Computed values

1. Mo2FeCaO8 (P2, No. 3): r2SCAN+U formation energy -2.2 eV/atom
2. Pt5ZrGd2Se (I4/mmm, No. 139): r2SCAN net magnetic moment 0.0 μB/atom